First-principles data

According to PBEsol, a neutral Vac_Br center in K4CdBr6 (#167) (relative to the pure elements, supercell of 44 atoms) has a formation energy E_f of 3.20 eV.
According to r2SCAN, Ge substituting for Ga in Zn2Ga (I4/mmm) (1 in 9) (remark: doubtful: the cells may differ in a second way, such as a distortion that only some of them made, so their differences needn't come from the stated change) has a substitution energy E_sub of 0.54 eV.
At the vdW-DF-cx level, CaLa2Pt2 (P4/mbm) shows a D(E) averaged from about 0.2 eV below to about 0.2 eV above EF of 0.811 states/eV per atom.
According to PBEsol, the (0001) facet of Pt2Te (#194) (thickness t = 4.3 Å) has a surface energy γ of 2.19 J/m2.
At the evGW@r2SCAN level, a Pb_Te center (site 4 of 5) in In7Te10 (#155) (1-in-20 replacement) shows a theoretical width of the largest electronic gap close to EF of 1.765 eV and a theoretical highest occupied to lowest unoccupied eigenvalue gap of 1.765 eV.
At the PBEsol level, the (110) facet of ScCu2Al (#225) (thickness t = 4.3 Å) shows a D(E) averaged from about 0.2 eV below to about 0.2 eV above EF of 0.500 states/eV per atom.
According to SevenNet-l3i5 (machine-learned potential), ordered Hf0.5Ti0.5Ni4 (#83) has a bulk modulus B of 195 GPa.
According to HSE06, the (100) surface of AuGaSe2 (Pna21) (10.1 Å film) has a theoretical VBM–CBM gap of 1.42 eV.
According to LDA+U, a neutral O interstitial in CuAl4 (I4/mmm) (25-atom cell) (remark: doubtful: the k-mesh, or the interpolation on it, may be too coarse) has a D(E) averaged from about 0.4 eV below to about 0.4 eV above EF of 0.313 states/eV per atom.
According to PBEsol, the (010) surface of TaRu6Ga5 (Cmmm) (6.4 Å film) has a D(E) averaged from about 0.2 eV below to about 0.2 eV above EF of 0.946 states/eV per atom.
At the r2SCAN level, the (010) surface of Na2PtS2 (Immm) (9.9 Å film) shows an ionisation energy of 4.87 eV.
According to LDA, a neutral H_i center in Ca5CoO6 (#12) (supercell size: 36 atoms) has a total spin moment per cell of 8 Bohr magnetons and a largest atomic spin magnetic moment of 2.473 Bohr magnetons.
According to MACE-MPA-0 (machine-learned potential), a Mg_Nb center in Nb2GaC MAX phase (#194) (1-in-16 replacement) has a substitution energy E_sub of 1.50 eV.
According to AM05, a neutral Vac_Au center in PtPd9Au2 (#123) (relative to the pure elements, supercell of 24 atoms) (remark: doubtful: it includes the strain energy of another functional's geometry) has a formation energy E_f of 2.12 eV.
According to HISS, the (11-20) facet of Mo2C (#166) (thickness t = 8.9 Å) (remark: doubtful: it includes the strain energy of another functional's geometry) has a surface energy γ of 3.62 J/m2.
According to HSE06, the (100) surface of SnHg3S4 (I-42m) (6.0 Å film) has an EA of 3.80 eV.